Computed values

According to r2SCAN meta-GGA, ordered Ba0.5Sr0.5HfO3 [P4/mmm] (uniaxial strain ∥ [001]: +1%, transverse dimensions constant) has an energy difference ΔE with respect to the unstrained lattice of 1.381 meV/atom and a uniaxial stress σ (positive in tension) of 3.419 GPa.

At the EAM (force field) level, α2-Ti3Al (-2.25% (0001) biaxial strain, out-of-plane dimension fixed) shows an energy difference ΔE with respect to the unstrained lattice of 16.92 meV/atom and a ⟨σ∥⟩ (tension positive) of -7.450 GPa.

According to DFT (PBEsol), Al2 As5 B2 In4 Sb3 [Amm2] (sheared by +3.38% between the [100] and [010] axes) has an energy difference ΔE with respect to the unstrained lattice of 1.787 meV/atom and a shear stress of 0.665 GPa.

At the DFT (PBEsol) level, hexagonal diamond Si (+1.2% strain applied along the [1-100] axis) shows an energy difference ΔE with respect to the unstrained lattice of 1.447 meV/atom and a uniaxial stress σ (positive in tension) of 1.977 GPa.

At the PET-OMat-S+D3(BJ) (machine-learned potential) level, ZrHf3O8 [C222] (-1% biaxial strain in the (010) plane) shows an energy difference ΔE with respect to the unstrained lattice of 2.603 meV/atom and a ⟨σ∥⟩ (tension positive) of -2.972 GPa.

At the GFN1-xTB (tight binding) level, hcp Cu [P63/mmc] ((10-10) biaxial strain, ε = +2.25%) shows an energy difference ΔE with respect to the unstrained lattice of 4.161 meV/atom and a ⟨σ∥⟩ (tension positive) of 1.855 GPa.

At the DFT (PBE) level, ordered AlTa0.5Nb0.5O4 [Cm] (+2.4% (010) biaxial strain, out-of-plane dimension fixed) shows an energy difference ΔE with respect to the unstrained lattice of 16.52 meV/atom and a ⟨σ∥⟩ (tension positive) of 8.824 GPa.

According to MACE-MPA-0 (machine-learned potential), Au1 Cd3 [Pm-3m] ((001) biaxial strain, ε = +0.8%) has an energy difference ΔE with respect to the unstrained lattice of 0.525 meV/atom and a ⟨σ∥⟩ (tension positive) of 0.504 GPa.

According to r2SCAN meta-GGA, ordered In0.5Ga0.5Se0.5Te0.5 [Ima2] (-3.6% (001) biaxial strain, out-of-plane dimension fixed) has an energy difference ΔE with respect to the unstrained lattice of 18.17 meV/atom and a ⟨σ∥⟩ (tension positive) of -2.966 GPa.

According to MACE-MPA-0 (machine-learned potential), VFe2Co [P4/mmm] (+1.5% uniaxial strain along [100]) has an energy difference ΔE with respect to the unstrained lattice of 0.934 meV/atom and a uniaxial stress σ (positive in tension) of 1.665 GPa.

According to SevenNet-l3i5 (machine-learned potential), α′-Ag3In ((110) biaxial strain, ε = +1.5%) has an energy difference ΔE with respect to the unstrained lattice of 1.253 meV/atom and a ⟨σ∥⟩ (tension positive) of 0.745 GPa.

At the optB88-vdW level, Pt1 S4 Sn1 [C2/m] ((001) biaxial strain, ε = +3%) shows an energy difference ΔE with respect to the unstrained lattice of 11.88 meV/atom and a ⟨σ∥⟩ (tension positive) of 2.744 GPa.

According to PET-OMAD-S (machine-learned potential), Si8C7Ge [Pm] (-2.4% uniaxial strain along [001]) has an energy difference ΔE with respect to the unstrained lattice of 7.982 meV/atom and a uniaxial stress σ (positive in tension) of -9.570 GPa.

According to MACE-MPA-0 (machine-learned potential), ordered PbZr0.5Ti0.5O3 [I4/m] (+2.4% (001) biaxial strain, out-of-plane dimension fixed) has an energy difference ΔE with respect to the unstrained lattice of 16.15 meV/atom and a ⟨σ∥⟩ (tension positive) of 7.514 GPa.

At the MACE-MPA-0+D3(BJ) (machine-learned potential) level, InSbSe2Te [R3m] (+1% biaxial strain in the (0001) plane) shows an energy difference ΔE with respect to the unstrained lattice of 1.066 meV/atom and a ⟨σ∥⟩ (tension positive) of 0.614 GPa.

At the PET-OMAD-S (machine-learned potential) level, Ruddlesden–Popper Sr3V2O7 [I4/mmm] (-1% uniaxial strain along [001]) shows an energy difference ΔE with respect to the unstrained lattice of 0.797 meV/atom and a uniaxial stress σ (positive in tension) of -2.150 GPa.

At the PET-MAD-S 1.6 (machine-learned potential) level, TiTaAl6 [Cmmm] (-1% biaxial strain in the (001) plane) shows an energy difference ΔE with respect to the unstrained lattice of 2.769 meV/atom and a ⟨σ∥⟩ (tension positive) of -2.965 GPa.

According to GFN1-xTB (tight binding), In3Ga2As5 [I-4m2] (-1% biaxial strain in the (100) plane) has an energy difference ΔE with respect to the unstrained lattice of 1.396 meV/atom and a ⟨σ∥⟩ (tension positive) of -0.870 GPa.

According to r2SCAN meta-GGA, Sr2PbTi3O9 [P4/mmm] (+1% biaxial strain in the (001) plane, other dimensions held) has an energy difference ΔE with respect to the unstrained lattice of 2.974 meV/atom and a ⟨σ∥⟩ (tension positive) of 4.286 GPa.

At the DFT (PBEsol) level, Ba3 Hf1 O9 Ti2 [P4/mmm] (sheared by +2.25% between the [100] and [001] axes) shows an energy difference ΔE with respect to the unstrained lattice of 2.376 meV/atom and a shear stress of 2.565 GPa.

At the MACE-MPA-0 (machine-learned potential) level, Bi1 Ge1 Sb1 Te4 [R3m] (+2% (0001) biaxial strain, out-of-plane dimension fixed) shows an energy difference ΔE with respect to the unstrained lattice of 6.047 meV/atom and a ⟨σ∥⟩ (tension positive) of 1.470 GPa.

According to PET-OMat-S (machine-learned potential), Hf1 N4 Nb1 Ti2 [P2/m] (sheared by +2.25% between the [100] and [010] axes) has an energy difference ΔE with respect to the unstrained lattice of 2.168 meV/atom and a shear stress of 2.983 GPa.

According to PET-OMAD-S (machine-learned potential), hexagonal CsMgCl3 (-4.5% (0001) biaxial strain, out-of-plane dimension fixed) has an energy difference ΔE with respect to the unstrained lattice of 16.46 meV/atom and a ⟨σ∥⟩ (tension positive) of -2.493 GPa.

At the r2SCAN meta-GGA level, Al1 Bi2 Fe1 O6 [R3] ((0001) biaxial strain, ε = +2%) (remark: not the ground state; doubtful: two programs disagree under PBEsol) shows an energy difference ΔE with respect to the unstrained lattice of 9.635 meV/atom.

According to DFT (PBE), K4 O6 Sb1 Ta1 [P3] (-1.5% strain applied along the [0001] axis) has an energy difference ΔE with respect to the unstrained lattice of 1.420 meV/atom and a uniaxial stress σ (positive in tension) of -1.731 GPa.

At the PBE+D3(BJ) level, Ag1 As1 Ca1 [P-62m] ((0001) biaxial strain, ε = +0.8%) shows an energy difference ΔE with respect to the unstrained lattice of 1.088 meV/atom and a ⟨σ∥⟩ (tension positive) of 1.015 GPa.

According to GFN1-xTB (tight binding), ordered Ga0.75Al0.25N [P3m1] (-1.5% strain applied along the [0001] axis) has an energy difference ΔE with respect to the unstrained lattice of 1.590 meV/atom and a uniaxial stress σ (positive in tension) of -2.658 GPa.

According to PET-OMAD-S+D3(BJ) (machine-learned potential), ordered GaTe0.25Se0.25S0.5 [P3m1] (+1% strain applied along the [1-100] axis) has an energy difference ΔE with respect to the unstrained lattice of 0.570 meV/atom and a uniaxial stress σ (positive in tension) of 0.835 GPa.

At the DFT (PBE) level, Nb1 O5 Ta1 [Pmc21] (+1.5% strain applied along the [010] axis) shows an energy difference ΔE with respect to the unstrained lattice of 0.191 meV/atom and a uniaxial stress σ (positive in tension) of 0.396 GPa.

According to DFT (PBEsol), Al5In3P2As2Sb4 [Cm] (+1.6% biaxial strain in the (010) plane) has an energy difference ΔE with respect to the unstrained lattice of 4.984 meV/atom and a ⟨σ∥⟩ (tension positive) of 1.842 GPa.

At the SevenNet-l3i5 (machine-learned potential) level, ordered Ga0.8Al0.2As0.6Sb0.4 [Cm] (+1.6% (001) biaxial strain, out-of-plane dimension fixed) shows an energy difference ΔE with respect to the unstrained lattice of 4.699 meV/atom and a ⟨σ∥⟩ (tension positive) of 1.732 GPa.

According to PET-OMat-S (machine-learned potential), HfO2 [Pca21] (+3% biaxial strain in the (001) plane, other dimensions held) has an energy difference ΔE with respect to the unstrained lattice of 23.37 meV/atom and a ⟨σ∥⟩ (tension positive) of 6.224 GPa.